a-SiO2 (4.1 OH/nm²), dimethylbis(methylcyclopentadienyl)hafnium adsorbed, 1.45 nm² surface unit cell, gas-phase pressure of 10 Pa | transition-state theory on rev-vdW-DF2//r²SCAN+rVV10 (remark: not checked against measurements; one patch of a glass that a learned potential made; the slab has a lower form) | log10 of the equilibrium site occupancy (fraction of sites) by the intact molecule at 250 °C, neglecting reactions -5.3